Formula, Symmetry, Case, Functional, Remark, Result
amorphous InGaO_x (In/Ga = 1/2), -, "Ga atom (with a share of the trapped electrons; neighbours O at 1.84, 1.84 and 1.99 Å; nearest metal In at 2.54 Å; 4.52 Å from the defect) at interstitial H (charge -1; as a hydroxyl; nearest metals Ga at 2.5 Å, In at 2.7 Å, Ga at 3.1 Å, In at 3.2 Å and Ga at 3.2 Å)", LAK on r2SCAN geometries, "such values missed their lab check; a learned potential made the glass; the structure isn't a minimum in HSE06; metals trap two of the electrons, and in HSE06 such forms are almost never as stable as charge +1; includes a lasting rearrangement of the glass", quadrupole coupling C_Q of ⁷¹Ga 30.5 MHz; field-gradient asymmetry η 0.84
clean 2×1-reconstructed Si(001) surface, -, "band of the antisymmetric deformation of CH3 bonded to Ge (2 modes per cell) at the reacting site after the step GeH3CH3(g) → GeH2CH3* + H* (at the two atoms of one dimer (bare Si and bare Si)), 2.4 nm² per periodic cell", PBEsol, "not checked against measurements; the product may have lower forms; rough, from few k-points", "infrared intensity (per cell, summed over both in-plane directions) 35 km/mol"
MgAl2O4 spinel, Fd-3m, K on Al's site, HSE06, the host's gap may be too narrow, transition level above valence band (+1/0) 0.79 eV; transition level below conduction band (+1/0) 6.39 eV; transition level above valence band (0/-1) 1.60 eV; transition level below conduction band (0/-1) 5.59 eV; transition level above valence band (-1/-2) 1.85 eV; transition level below conduction band (-1/-2) 5.33 eV
clean AlN(10-10) slab, -, "reaction AsH3(g) → AsH2* + H* (dissociative adsorption; AsH2 goes to the Al atom and H to the N atom) at two top atoms that face each other across a trough (bare Al and bare N), A_cell = 1.23 nm²", r2SCAN+rVV10, -, As-Al distance at the transition state (a bond that the reaction forms) 2.55 Å; H-N distance at the transition state (a bond that the reaction forms) 1.78 Å; As-H distance at the transition state (a bond that the reaction breaks) 1.57 Å; lower bound on the transition state's imaginary frequency 522 cm-1
hydroxylated (-111) surface of monoclinic HfO2 with 2.3 terminal OH/nm² and 2.3 bridging OH/nm², -, "band of the C-H stretch of CH3 bonded to C (the higher in wavenumber of 2 such; one mode per cell) at the reacting site after the step O-H* + AlEt3 → O-AlEt2* + C2H6, 1.3 nm² per periodic cell", rev-vdW-DF2, not checked against measurements; the product may have lower forms, "infrared intensity (per cell, field normal to the surface) 19 km/mol"
CH3CH2I(ad) → CH3CHI(ad) + H(ad) on EtCp/Mo(110) (EtCp precoverage 2.3 × 10¹⁴ cm⁻²), -, slab cell with a surface area of 1.75 nm², optB88-vdW//rev-vdW-DF2, the same calculation in rev-vdW-DF2 missed its lab check on clean surfaces' barriers; the clean surface's value is doubtful; a reactant or product has no intact minimum; the clean surface's cell may differ in width; further bonds break past the saddle, "energy of the transition state less that on the clean surface, both relative to the gas 1.29 eV"
β-Si3N4(0001) slab capped with 6.0 NH2/nm² and 6.0 NH/nm², -, "etch step (*N)2(*NH)Si(CH3) + HCl(g) → (*N)2(*NH)SiCl + CH4(g) (HCl replacing CH3), A_cell = 1.50 nm²", rev-vdW-DF2//r2SCAN+rVV10, r2SCAN+rVV10 missed its lab check on barriers; a higher saddle may lie on the way; a proton is already shared or passed in the adsorbed state; the saddle may be that of another motion, "activation barrier (from the adsorbed state) 1.90 eV; overall barrier (largest rise from any state to a later one, desorption included) 1.90 eV"
oxygen vacancy near the Si2N2O/Si(001) interface, -, "interface 1, depth 0.3 Å into a-Si2N2O, 2 silicon neighbors", HSE06, one site in one model; the carrier is trapped on other atoms nearby, "net spin moment (charge state +1) 1 μB; shortest distance across the vacancy, Si-Si (charge state +1) 2.86 Å; largest Hirshfeld spin of one atom, on Si (charge state +1) 0.22 μB"
alpha-aluminium oxide, -, "Rh substituting for Al, charge -3, spin 1/2, about C1 symmetry, nucleus: Al with 3 O at 1.78 Å, 2.29 Å from the atom with the most spin", HSE06, this charge is never the stable one; the isotropic part lacks core polarization, principal ²⁷Al hyperfine value (smallest in size) -54.3 MHz; principal ²⁷Al hyperfine value (middle in size) -54.7 MHz; principal ²⁷Al hyperfine value (largest in size) -59.1 MHz
hexagonal germanium oxide, -, "S substituting for O, charge +1, spin 1/2, about C1 symmetry, nucleus: O with 2 Ge at 1.73 to 1.75 Å, 3.02 Å from the atom with the most spin", HSE06, "a lower, rearranged state exists", net p spin on the atom (in its PAW sphere) 0.025 electrons
"surface-bound MoP(PF3)2 on (001)-oriented, Mo/N-terminated beta-phase Mo2N", -, -, optB88-vdW//rev-vdW-DF2, the same calculation in rev-vdW-DF2 missed its lab check, "formation energy (against Mo(s), HF(g), PH3(g) and H2(g)) -6.93 eV"
otherwise adsorbate-free GaAs(110) surface, -, "reaction CH3* + H* → CH4(g) (recombinative desorption) at two top atoms that face each other across a trough (Ga-CH3 and As-H), in-plane supercell area 1.35 nm²", HSE06-D3(BJ)//r2SCAN+rVV10, r2SCAN+rVV10 missed its lab check on barriers, activation barrier 1.17 eV; reverse barrier (from the adsorbed products) 1.93 eV
4H-silicon carbide, -, "Si on the C site paired with Al substituting for Si, 4H polytype, charge 0, spin 1/2, on the quasi-cubic site of C and the quasi-cubic site of Si, about C3v symmetry, nucleus: Si with 3 Si at 2.16 to 2.17 Å and 1 Al at 2.36 Å, part of the defect and with the most spin", PBEsol on HSE06 geometries, the isotropic part lacks core polarization, isotropic ²⁹Si hyperfine coupling a -120 MHz; axial ²⁹Si hyperfine coupling b (A∥ = a + 2b) -52.9 MHz
tungsten (W), "Im-3m, cubic", Ir at a substitutional site, r2SCAN, -, Bader charge of Ir -1.32 e; magnetic moment of Ir 0 μB; relaxation volume -1.2 Å³; shortest Ir-W distance 2.77 Å
gaseous IrF3, -, name: iridium trifluoride, G0W0@ωB97X-D3(BJ)//ωB97X-D3(BJ), not checked against measurements, "binding energy of occupied level 7 (counted from the highest, with levels of like energy grouped) 15.3 eV; binding energy of occupied level 8 (counted from the highest, with levels of like energy grouped) 15.3 eV; binding energy of occupied level 9 (counted from the highest, with levels of like energy grouped) 15.9 eV; binding energy of occupied level 10 (counted from the highest, with levels of like energy grouped) 16.1 eV; binding energy of occupied level 11 (counted from the highest, with levels of like energy grouped) 16.7 eV; binding energy of occupied level 12 (counted from the highest, with levels of like energy grouped) 16.9 eV"
Ru(cyclo[CH2CHCHCHCHCH]) adsorbed on Al/Ru-terminated RuAl(110), -, -, rev-vdW-DF2, "an adsorbate's ring lies on the surface, and has nearly left its metal", net Bader charge on the adsorbate -0.90 e; work function change on adsorption (one adsorbate per 1.01 nm²) -0.83 eV; highest harmonic wavenumber of the adsorbate 3055 cm-1